amorphous phase of In-Ga-Zn-O with 2:1:1 cation stoichiometry, O atom (of a hydroxyl; neighbours Zn at 2.04 Å (which has 4 O), In at 2.19 Å (5 O), In at 2.48 Å (6 O); H at 0.981 Å; 0.98 Å from the defect) at interstitial H (charge -1; as a hydroxyl; nearest metals Zn at 2.6 Å, In at 2.7 Å, In at 3.0 Å, In at 3.1 Å and In at 3.1 Å) | HSE06 ΔSCF on r2SCAN geometries (remark: a learned potential made the glass; metals trap two of the electrons, and in HSE06 such forms are almost never as stable as charge +1; includes a lasting rearrangement of the glass; without the cell's charged background, about 0.2 eV higher per unit of positive charge) | O 1s core-level shift (CLS) from the mean O binding energy in the pristine film: 1.42 eV
adsorbate-free (100) surface of Si0.5Ge0.5 with p(2×2)-ordered tilted dimers, O atom (bonded to O, and to Ge of the surface) of intact adsorbed O2, surface concentration Γ = 0.82 nm⁻² | r2SCAN ΔSCF on r2SCAN+rVV10 geometries (remark: not checked against measurements; one random arrangement of the alloy; at best metastable, as a reacted form is lower; less sure, as electrons probably drifted into a level that the hole pulls down) | O 1s BE shift from O with 2 bonded H neighbors in H2O vapor: -3.94 eV | O 1s final-state shift (screening part only) vs. O bonded to 2 H in H2O(g): -5.17 eV
beta-Ga2O3 (space group C2/m, No. 12), pair made of In incorporated on the Ga sublattice and Zr incorporated on the Ga sublattice, charge +1, on the Ga site with 6 O at 1.94 to 2.07 Å, atom: O with 2 Ga at 1.88 to 2.12 Å, 1 Zr at 2.13 Å and 1 In at 2.23 Å, 2.1 Å from the defect | PBEsol ΔSCF on r2SCAN geometries (remark: such values missed their lab check) | ΔEB(O 1s) relative to the same site in the perfect lattice: 0.31 eV | O 1s core-level binding energy shift relative to the average over O sites in the perfect crystal: 0.42 eV
a-Al2O3/a-SiO2 stack, O atom (bonded to 3 Al at 1.78 to 1.88 Å; 2.5 Å from the defect's centre; 3.1 Å into the amorphous Al2O3 from the interface) at an O vacancy (charge 0; 3.7 Å into the amorphous Al2O3 from the interface) in a stack | HSE06 ΔSCF (remark: atoms' shifts narrowly missed their lab check; one small model of the interface) | O 1s chemical shift from the average binding energy in the bulk-like region of the amorphous Al2O3 in the absence of the defect: -0.44 eV
amorphous InZnO_x (In/Zn = 5/1), O atom (neighbours In at 2.06 Å (which has 5 O), Zn at 2.07 Å (4 O), In at 2.22 Å (6 O), In at 2.26 Å (5 O); 2.63 Å from the defect) at interstitial H (charge -1; as H on metal; nearest metals In at 1.8 Å, In at 2.3 Å, In at 2.5 Å, In at 3.1 Å and In at 3.1 Å) | LAK ΔSCF on r2SCAN geometries (remark: not checked against measurements; a learned potential made the glass; usually not the lowest form at this charge; includes a lasting rearrangement of the glass; without the cell's charged background, about 0.2 eV higher per unit of positive charge) | O 1s core-level shift (CLS) from the mean O binding energy in the pristine film: -0.12 eV
amorphous InZnO_x (In/Zn = 1/5), O atom (neighbours Zn at 1.96 Å (which has 4 O), Zn at 1.99 Å (4 O), Zn at 2.00 Å (4 O), In at 2.12 Å (5 O)), non-defective cell, melt-quench realization 5 | r2SCAN ΔSCF (remark: not checked against measurements; a learned potential made the glass) | O 1s core-level shift (CLS) from the mean O binding energy in the pristine film: 0.01 eV
amorphous-Al2O3/β-Ga2O3(-201) stack, O atom (bonded to 2 Al at 1.80 to 1.83 Å and 1 Ga at 1.95 Å; 2.6 Å from the defect's centre; 1.2 Å into the amorphous Al2O3 from the interface) at an O vacancy (charge 0; 0.8 Å into the β-Ga2O3 from the interface) in a stack | r2SCAN ΔSCF on HSE06 geometries (remark: atoms' shifts narrowly missed their lab check; one small model of the interface; the glass has partly ordered) | O 1s core-level shift relative to the same atom in the defect-free structure: 0.27 eV
silanol-terminated SiO2 (α-cristobalite, (101) face) with 4.9 single ≡Si–OH sites per nm², O atom (in C12H29O4Zr; bonded to H, C and Zr; donating an H bond to O) of reacted Zr(OiPr)4 (turned into C12H29O4Zr (with H from the slab, on O)), surface concentration Γ = 0.61 nm⁻² | r2SCAN ΔSCF on r2SCAN+rVV10 geometries (remark: not checked against measurements; other products may be lower) | core-level O 1s binding-energy shift (relative to O bonded to C and Zr in gaseous Zr(OiPr)4): 2.05 eV | initial-state part of the O 1s shift (relative to O bonded to C and Zr in gaseous Zr(OiPr)4): 1.98 eV | final-state (screening) part of the O 1s shift (relative to O bonded to C and Zr in gaseous Zr(OiPr)4): 0.07 eV
HfO2/SiO2 on s-Si0.75Ge0.25(001) (pseudomorphic to Si), O atom (bonded to 1 Si at 1.57 Å and 1 Hf at 2.10 Å with an angle of 139°; 2.6 Å from the defect's centre; 1.8 Å into the amorphous SiO2 from the SiO2/HfO2 interface nearest the channel's lower face) at interstitial H (charge -1; 2.0 Å into the amorphous SiO2 from the Si0.75Ge0.25/SiO2 interface at the channel's lower face) in a stack | HSE06 ΔSCF (remark: atoms' shifts narrowly missed their lab check; one small model of the interface; the alloy is an ordered stand-in; atoms move off their sites) | O 1s core-level shift relative to the same atom in the defect-free structure: -2.38 eV
cubic Sc2O3 (space group Ia-3), vacancy of Sc next to interstitial H, charge 0, on the Sc site with 6 O at 2.08 to 2.16 Å, atom: O with 3 Sc at 2.01 to 2.04 Å, 2.4 Å from the defect | HSE06 ΔSCF on r2SCAN geometries (remark: such values missed their lab check) | O 1s core-level shift (CLS) referenced to the ideal bulk crystal: -0.80 eV
orthorhombic Hf0.5Zr0.5O2 between TiN(111) electrodes, O atom (bonded to 2 Zr at 1.99 to 2.15 Å and 1 Ti at 2.09 Å; 3.0 Å from the defect's centre; 1.9 Å into the orthorhombic Hf0.5Zr0.5O2 from the electrode's outer plane that the polarization points towards) at interstitial H (1.8 Å into the orthorhombic Hf0.5Zr0.5O2 from the electrode's outer plane that the polarization points towards) in a stack | r2SCAN ΔSCF (remark: atoms' shifts narrowly missed their lab check; one small model of the interface; the stack's own moments are left out) | O 1s core-level shift relative to the same atom in the defect-free structure: -0.56 eV
a-Al2O3/a-In3GaZn2O8 stack, O atom (bonded to 3 Al at 1.79 to 1.82 Å; 5.3 Å into the amorphous Al2O3 from the interface) in a stack | r2SCAN ΔSCF on HSE06 geometries (remark: atoms' shifts narrowly missed their lab check; one small model of the interface) | O 1s XPS peak shift towards higher binding energy from the average position inside the amorphous Al2O3: 0.04 eV
α-Al2O3 (0001) (hydroxylated, bridging OH: 15.3 nm⁻²), O atom (in a molecule with no bond to the surface; bonded to C; accepting 2 H bonds from O) of intact adsorbed EtCOOH, surface concentration Γ = 0.73 nm⁻² | PBEsol ΔSCF on r2SCAN+rVV10 geometries (remark: not checked against measurements) | EB(O 1s) minus EB of O bonded to C in gaseous EtCOOH: -1.51 eV
a-HfO2/a-InGaZnO4 stack, O atom (bonded to 1 Ga at 1.85 Å and 2 In at 2.12 to 2.20 Å; 4.6 Å from the defect's centre; 4.6 Å into the amorphous InGaZnO4 from the interface) at an O vacancy (charge 0; 0.9 Å into the amorphous InGaZnO4 from the interface) in a stack | HSE06 ΔSCF (remark: atoms' shifts narrowly missed their lab check; one small model of the interface) | O 1s chemical shift from the average binding energy in the bulk-like region of the amorphous InGaZnO4 in the absence of the defect: -0.08 eV
amorphous In-Ga oxide (In:Ga = 3:1), O atom (neighbours In at 2.06 Å (which has 5 O), In at 2.09 Å (4 O), In at 2.14 Å (6 O); 3.53 Å from the defect) at an O vacancy (charge +2; the missing O was bonded to 3 In; nearest metals In at 2.5 Å, In at 2.6 Å, In at 2.9 Å, Ga at 3.1 Å and In at 3.2 Å) | r2SCAN ΔSCF (remark: not checked against measurements; a learned potential made the glass; includes a lasting rearrangement of the glass; without the cell's charged background, about 0.2 eV higher per unit of positive charge) | O 1s core-level shift (CLS) from the mean O binding energy in the pristine film: 0.31 eV
amorphous InZnO_x (In/Zn = 2/1), O atom (neighbours Zn at 2.04 Å (which has 4 O), In at 2.12 Å (5 O), In at 2.31 Å (5 O); 2.66 Å from the defect) at interstitial H (charge -1; as H on metal; nearest metals In at 1.9 Å, In at 2.0 Å, In at 2.2 Å, In at 3.0 Å and Zn at 3.3 Å) | HSE06 ΔSCF on r2SCAN geometries (remark: not checked against measurements; a learned potential made the glass; usually not the lowest form at this charge; includes a lasting rearrangement of the glass; without the cell's charged background, about 0.2 eV higher per unit of positive charge) | O 1s core-level shift (CLS) from the mean O binding energy in the pristine film: -0.83 eV